Crystal, Symmetry, System, Method, Result
cubic intermetallic CoPt3, "Pm-3m, cubic", "+3.6% shear, axes [110] and [001]", PBEsol+DMFT, max. long-lived d moment (PM state) 1.747 Bohr magnetons; largest instantaneous d-shell magnetic moment 1.985 Bohr magnetons; quasiparticle mass enhancement 1/Z 3.654
ZrMo2C, P63/mmc, -, PBEsol+DMFT, max. long-lived d moment (PM state) 0.083 Bohr magnetons; largest instantaneous d-shell magnetic moment 1.748 Bohr magnetons; quasiparticle mass enhancement 1/Z 1.065
cubic intermetallic V3Ag, "Pm-3n, cubic", -, PBEsol+DMFT, max. long-lived d moment (PM state) 0.552 Bohr magnetons; largest instantaneous d-shell magnetic moment 2.012 Bohr magnetons; quasiparticle mass enhancement 1/Z 1.553
V3CrRu4, Im-3m, -, PBEsol+DMFT, max. long-lived d moment (PM state) 2.509 Bohr magnetons; largest instantaneous d-shell magnetic moment 3.042 Bohr magnetons